Simulation summary

r²SCAN gives rhombohedral Mn₂TiTcO₆ (R3) a highest magnetic moment on any atom of 3.98 μ_B, a saturation magnetisation μ_0M_s of 0.75 T and an energy change from FM to the most stable non-FM ordering of -187 meV per magnetic atom.

r²SCAN gives cubic Cd₂Ru₂O₇ (Fd3̄m) a highest magnetic moment on any atom of 1.34 μ_B, a saturation magnetisation μ_0M_s of 0.00 T and an energy change from FM to the most stable non-FM ordering of -129 meV per magnetic atom.

r²SCAN predicts that tetragonal manganese monoboride (I4₁/amd) has a highest magnetic moment on any atom of 2.25 μ_B, a saturation magnetisation μ_0M_s of 1.52 T, an abs((N_↑ − N_↓)/(N_↑ + N_↓)) at E_F of 6 % and an energy change from FM to the most stable non-FM ordering of 10.8 meV per magnetic atom. Measurements on MnB (Pnma) find a saturation moment per atom of 0.96 μB (0 K).

r2SCAN+U predicts that orthorhombic AgCoF₄ (Cmcm) has a highest magnetic moment on any atom of 3.02 μ_B, a saturation magnetisation μ_0M_s of 0.00 T and an energy change from FM to the most stable non-FM ordering of -122 meV per magnetic atom.

r2SCAN+rVV10 predicts that trigonal manganese selenide (P3̄m1) has a highest magnetic moment on any atom of 4.19 μ_B, a saturation magnetisation μ_0M_s of 0.00 T and an energy change from FM to the most stable non-FM ordering of -139.2 meV per magnetic atom.

r²SCAN predicts that orthorhombic Eu₃Pd₄As₄ (Pmmm) (remark: the magnetic order is undecided) has a highest magnetic moment on any atom of 6.76 μ_B, a saturation magnetisation μ_0M_s of 0.00 T, an abs((N_↑ − N_↓)/(N_↑ + N_↓)) at E_F of 0.0 % and an energy change from FM to the most stable non-FM ordering of -2 meV per magnetic atom.

r2SCAN+U predicts that monoclinic lithium manganese silicate (Cm) has a highest magnetic moment on any atom of 4.00 μ_B, a saturation magnetisation μ_0M_s of 0.00 T and an energy change from FM to the most stable non-FM ordering of -76.9 meV per magnetic atom.

r2SCAN+U predicts that hexagonal LiVF₃ (P6₃22) has a highest magnetic moment on any atom of 2.18 μ_B, a saturation magnetisation μ_0M_s of 0.00 T and an energy change from FM to the most stable non-FM ordering of -211 meV per magnetic atom.

r²SCAN gives orthorhombic LaCoSn (Pnma) a highest magnetic moment on any atom of 1.69 μ_B, a saturation magnetisation μ_0M_s of 0.00 T, an abs((N_↑ − N_↓)/(N_↑ + N_↓)) at E_F of 0.0 % and an energy change from FM to the most stable non-FM ordering of -62 meV per magnetic atom.

r²SCAN gives monoclinic CsOs(PO₄)₂ (C2/m) a highest magnetic moment on any atom of 1.30 μ_B, a saturation magnetisation μ_0M_s of 0.00 T and an energy change from FM to the most stable non-FM ordering of -71 meV per magnetic atom.

r2SCAN+U predicts that monoclinic Y₂CoMnO₆ (P2₁/c) has a highest magnetic moment on any atom of 2.73 μ_B, a saturation magnetisation μ_0M_s of 0.64 T and an energy change from FM to the most stable non-FM ordering of 9 meV per magnetic atom.

r2SCAN+U gives orthorhombic LiMnVO₄ (Imma) a highest magnetic moment on any atom of 4.14 μ_B, a saturation magnetisation μ_0M_s of 0.00 T and an energy change from FM to the most stable non-FM ordering of -18 meV per magnetic atom.

r²SCAN predicts that monoclinic gadolinium oxide (remark: the magnetic order is undecided) has a highest magnetic moment on any atom of 6.85 μ_B, a saturation magnetisation μ_0M_s of 0.00 T and an energy change from FM to the most stable non-FM ordering of -4.2 meV per magnetic atom.

r2SCAN+U predicts that monoclinic Y₂CuTiO₆ (P2₁/c) has a highest magnetic moment on any atom of 0.55 μ_B, a saturation magnetisation μ_0M_s of 0.00 T and an energy change from FM to the most stable non-FM ordering of -115 meV per magnetic atom.

r²SCAN gives hexagonal GdIr₂ (P6₃/mmc) a highest magnetic moment on any atom of 7.09 μ_B, a saturation magnetisation μ_0M_s of 1.52 T, an abs((N_↑ − N_↓)/(N_↑ + N_↓)) at E_F of 12 % and an energy change from FM to the most stable non-FM ordering of 12 meV per magnetic atom. Experiment gives GdIr2 (MgCu2 type, Fd-3m) a saturation moment per atom of 2.3 μB (0 K).

r²SCAN gives hexagonal CeRu₃Si₂ (P6/mmm) a highest magnetic moment on any atom of 0.69 μ_B, a saturation magnetisation μ_0M_s of 0.06 T, an abs((N_↑ − N_↓)/(N_↑ + N_↓)) at E_F of 31 % and an energy change from FM to the most stable non-FM ordering of 3 meV per magnetic atom.

r²SCAN gives CrZnSbTe (P63mc) (remark: the magnetic order is undecided) a highest magnetic moment on any atom of 3.29 μ_B, a saturation magnetisation μ_0M_s of 0.36 T, an abs((N_↑ − N_↓)/(N_↑ + N_↓)) at E_F of 73 % and an energy change from FM to the most stable non-FM ordering of 2.2 meV per magnetic atom.

r²SCAN predicts that U4BeBN2 (R3m) (remark: the magnetic order is undecided) has a highest magnetic moment on any atom of 1.95 μ_B, a saturation magnetisation μ_0M_s of 0.58 T, an abs((N_↑ − N_↓)/(N_↑ + N_↓)) at E_F of 31 % and an energy change from FM to the most stable non-FM ordering of 2 meV per magnetic atom.

PBE predicts that tetragonal Ca₂Eu₂Sb₂O (I4/mmm) has a highest magnetic moment on any atom of 6.54 μ_B, a saturation magnetisation μ_0M_s of 0.84 T, an abs((N_↑ − N_↓)/(N_↑ + N_↓)) at E_F of 99 % and an energy change from FM to the most stable non-FM ordering of 1 meV per magnetic atom.

r²SCAN gives Bi2CuGeO6 (C2/c) a highest magnetic moment on any atom of 0.64 μ_B, a saturation magnetisation μ_0M_s of 0.00 T and an energy change from FM to the most stable non-FM ordering of -4 meV per magnetic atom.

r²SCAN gives orthorhombic gadolinium ditelluride (Pbcm) a highest magnetic moment on any atom of 7.04 μ_B, a saturation magnetisation μ_0M_s of 0.00 T, an abs((N_↑ − N_↓)/(N_↑ + N_↓)) at E_F of 0.0 % and an energy change from FM to the most stable non-FM ordering of -1 meV per magnetic atom.

r2SCAN+U gives vanadium dioxide(B) a highest magnetic moment on any atom of 1.05 μ_B, a saturation magnetisation μ_0M_s of 0.34 T, an abs((N_↑ − N_↓)/(N_↑ + N_↓)) at E_F of 100 % and an energy change from FM to the most stable non-FM ordering of 6 meV per magnetic atom.

HSE06 predicts that KCoF4 (Cmcm) has a highest magnetic moment on any atom of 3.15 μ_B, a saturation magnetisation μ_0M_s of 0.00 T and an energy change from FM to the most stable non-FM ordering of -98 meV per magnetic atom.

r2SCAN+rVV10 gives orthorhombic MnNBr (Pmmn) a highest magnetic moment on any atom of 2.69 μ_B, a saturation magnetisation μ_0M_s of 0.70 T, an abs((N_↑ − N_↓)/(N_↑ + N_↓)) at E_F of 100 % and an energy change from FM to the most stable non-FM ordering of 0.0 meV per magnetic atom.